{"compound": "CeAuGe", "space_group": "P63mc", "method": "r²SCAN", "mean Bader basin volume (Ce) [Å³]": 21.1, "mean Bader basin volume (Au) [Å³]": 26.0, "mean Bader basin volume (Ge) [Å³]": 22.5}
{"compound": "titanium tin oxide (Ti3SnO)", "space_group": "Pm-3m", "method": "r²SCAN", "field gradient Vzz (Ti) [×10²¹ V/m²]": -2.79, "field gradient's asymmetry (Ti)": 0.00, "quadrupole coupling size (Ti) [MHz]": 16.7, "highest NQR line (Ti) [MHz]": 3.57, "field gradient Vzz (Sn) [×10²¹ V/m²]": 0.00, "field gradient Vzz (O) [×10²¹ V/m²]": 0.00}
{"compound": "rubidium potassium tantalum telluride (RbK2TaTe4)", "space_group": "I-42m", "method": "r2SCAN+rVV10", "energy above hull [meV/atom]": 26, "cohesive energy [eV/atom]": 3.56, "density [g/cm³]": 4.54, "formation energy with spin-orbit coupling [eV/atom]": -0.926}
{"compound": "La4YSe5", "space_group": "I4/m", "method": "r2SCAN+rVV10", "interband ε2 (3 eV)": 1.6, "interband ε2 (5 eV)": 7.0}
{"compound": "iron palladium selenide (FePd5Se)", "space_group": "P4/mmm", "method": "r²SCAN", "mean Bader basin volume (Fe) [Å³]": 10.9, "mean Bader basin volume (Pd) [Å³]": 16.4, "mean Bader basin volume (Se) [Å³]": 17.0}
{"compound": "scandium magnesium boride (ScMgB4)", "space_group": "Immm", "method": "r²SCAN", "absorption of a small sphere in water (400 to 700 nm) [μm²/μm³]": 14, "absorption of a small sphere in water (700 to 1350 nm) [μm²/μm³]": 6.2}
{"compound": "intermetallic La2PtAu3Ga4", "space_group": "P-4m2", "method": "r²SCAN", "unscreened plasma energy of free electrons [eV]": 4.38, "least unscreened plasma energy over polarisations [eV]": 2.39, "lowest plasmon [eV]": 12.71, "plasmonic quality −ε1/ε2 at 633 nm": 0.32, "sunlight absorbed by an opaque piece [%]": 37, "daylight through a 10 nm film [%]": 30}
{"compound": "Mg5PdZn4", "space_group": "P4/mmm", "method": "r²SCAN", "reflectance (450 nm) [%]": 78, "reflectance (550 nm) [%]": 84, "reflectance (633 nm) [%]": 86, "reflectance (650 nm) [%]": 86}
{"compound": "Ba10Cu5O17", "space_group": "P-1", "method": "HSE", "computed least direct gap [eV]": 1.12}
{"compound": "LaZn2In2", "space_group": "I4/mmm", "method": "r²SCAN", "quadrupole coupling size (Zn) [MHz]": 4.82, "highest NQR line (Zn) [MHz]": 1.44, "field gradient Vzz (In) [×10²¹ V/m²]": -11.1, "field gradient's asymmetry (In)": 0.00, "quadrupole coupling size (In) [MHz]": 207, "highest NQR line (In) [MHz]": 34.4}
{"compound": "thallium bismuth vanadium chloride (TlBiVCl6)", "space_group": "P-31c", "method": "r2SCAN+U+rVV10", "mean Bader charge (Tl) [e]": 0.79, "mean Bader charge (Bi) [e]": 1.76, "mean Bader charge (V) [e]": 1.45, "mean Bader charge (Cl) [e]": -0.67}
{"compound": "Ti4NiGe3", "space_group": "I4/mcm", "method": "r²SCAN", "states at the Fermi level per eV per atom of its element (Ti 3d)": 1.06, "states at the Fermi level per eV per atom of its element (Ni 3d)": 0.38, "states at the Fermi level per eV per atom of its element (Ge 4s)": 0.010, "states at the Fermi level per eV per atom of its element (Ge 4p)": 0.11}
{"compound": "barium tantalum fluoride (BaTaF7)", "space_group": "Pa-3", "method": "r2SCAN shifted to the HSE06 gap", "refractive index at long wavelengths": 1.59, "electronic permittivity": 2.52, "refractive index at 589 nm": 1.60, "Abbe number": 81, "onset of direct absorption at 1 per μm [eV]": 8.11, "computed onset above band gap [eV]": 0.00}
{"compound": "intermetallic Zr6FeIn2", "space_group": "P-62m", "method": "r²SCAN", "volume [Å³ per atom]": 21.7}
{"compound": "intermetallic ZrIrAl", "space_group": "Pnma", "method": "r²SCAN", "permittivity at 633 nm (ε1)": 0.77, "permittivity at 633 nm (ε2)": 19}
{"compound": "intermetallic Ti4CuAg", "space_group": "P4/mmm", "method": "r²SCAN", "electrons per atom (filled shells, Ti 3d)": 2.9, "band centre from the Fermi level (filled shells, Ti 3d) [eV]": -1.39, "electrons per atom (filled shells, Cu 3d)": 9.7, "band centre from the Fermi level (filled shells, Cu 3d) [eV]": -3.55, "electrons per atom (filled shells, Ag 4d)": 9.7, "band centre from the Fermi level (filled shells, Ag 4d) [eV]": -5.39}